DFT results

## Pt5SnSb (space group P4/mmm, No. 123)
HISS results
D(E) averaged from about 0.4 eV below to about 0.4 eV above E_F: 0.282 states/eV per atom